Calculated properties

Compound  Symmetry  Case  Method  avg. NN distance rNN [angstrom]  Vertical distance between the film's topmost and bottommost nuclei [angstrom]  Shortest nearest-neighbor distance [angstrom]
intermetallic Mg2NiAg (110)  P4/mmm, tetragonal  15.2 Å slab  r2SCAN meta-GGA  2.649  13.27  2.469